Calculated properties

Si4O5N2 with an amorphous structure, reaction Si-N + HCl → Si-Cl + H-N of one molecule with one Si-N bond, at one 1.84 Å bond picked for a low product, with the attacked Si bonded to 3 O and 1 N, and the leaving N to 3 Si at angles of 110° and 142° to the bond, with the molecule beside it, before it reacts | r2SCAN+rVV10 (remark: a learned potential made the glass) | interatomic distance from the attacked Si center to the leaving-group N 1.96 angstrom | Si–Cl distance (attacked atom to the molecule's Cl) 2.44 angstrom | separation between the incoming molecule's Cl and the transferred H 1.30 angstrom | interatomic distance between the departing N and the migrating H 2.89 angstrom